Computed values

ordered Ge0.5Si0.5O2 in I4_1md, tetragonal, neutral Si-on-Ge antisite (Si_Ge), relative to the pure elements, supercell of 48 atoms; revPBE (remark: doubtful: it includes the strain energy of another functional's geometry); defect formation energy: -3.06 eV
Si2CGe in P3m1, neutral Ge vacancy, 36-atom cell, from the pure elements; PET-MAD-S 1.6 (machine-learned potential); defect formation energy: -0.46 eV
SnGe2 in P3m1, neutral H interstitial, 24-atom cell, Ge-rich; r²SCAN; defect formation energy: 1.41 eV
Ti3Ta3C4Si2 in P3m1, neutral Si interstitial, 48-atom cell, from the pure elements; GGA-PBE (remark: doubtful); defect formation energy: 1.74 eV
LuIn2GaO6 in R3, rhombohedral, neutral Lu self-interstitial (Lu_i), relative to the pure elements, supercell of 40 atoms; r²SCAN; defect formation energy: 1.84 eV
TiSi2TaC4 in P3m1, trigonal, neutral O interstitial (O_i), relative to the pure elements, supercell of 32 atoms; SevenNet-0 (machine-learned potential); defect formation energy: -1.11 eV
ordered Ga0.5Al0.5N in Cm, monoclinic, neutral Ga-site vacancy (V_Ga) (site 1 of 3), relative to the pure elements, supercell of 24 atoms; SevenNet-l3i5 (machine-learned potential); defect formation energy: 7.21 eV
ordered Si0.5Ge2.5N4 in Pm, monoclinic, neutral N-site vacancy (V_N) (site 5 of 8), relative to the pure elements, supercell of 28 atoms; PBE+D3 (remark: doubtful: it includes the strain energy of another functional's geometry); defect formation energy: 2.29 eV
ordered AlP0.75As0.25 in Amm2, orthorhombic, neutral P-site vacancy (V_P) (site 1 of 2), relative to the pure elements, supercell of 32 atoms; LDA (remark: doubtful: it includes the strain energy of another functional's geometry); defect formation energy: 4.30 eV
Ge7Si5 in R3, rhombohedral, neutral Si-site vacancy (V_Si) (site 5 of 5), 24-site supercell, μ_Ge at the Ge-rich limit; rSCAN (remark: doubtful: it includes the strain energy of another functional's geometry); defect formation energy: 2.98 eV
BiCuSeO in P4/nmm, tetragonal, neutral Cu-site vacancy (V_Cu), relative to the pure elements, supercell of 32 atoms; r²SCAN; defect formation energy: 0.18 eV
ordered LiGaSi0.5Ge0.5 in P-4m2, tetragonal, neutral Si-site vacancy (V_Si), relative to the pure elements, supercell of 24 atoms; optB88-vdW (remark: doubtful: it includes the strain energy of another functional's geometry); defect formation energy: 1.14 eV
Al3PAsSb in Cm, monoclinic, neutral Sb-site vacancy (V_Sb), relative to the pure elements, supercell of 36 atoms; GGA-PBEsol; defect formation energy: 3.06 eV
ordered W0.5Mo0.5N in P3m1, trigonal, neutral Mo-on-W antisite (Mo_W) (site 1 of 2), in-plane strain: -2% biaxial, plane: (0001), cell size: 32 atoms, μi = μi(pure element); MACE-MPA-0 (machine-learned potential); defect formation energy: -0.26 eV
Li4Ag2InBi in R3m, neutral Li-on-Ag antisite (next to 1 Bi, 3 In and 10 Li), 32-atom cell, from the pure elements; GGA-PBEsol; defect formation energy: 0.04 eV
1T-titanium(IV) selenide, neutral Li interstitial (Li_i), -3.6% biaxial (0001) strain, 27-atom supercell, Ti-rich conditions; rev-vdW-DF2 (remark: doubtful: it includes the strain energy of another functional's geometry); defect formation energy: -1.21 eV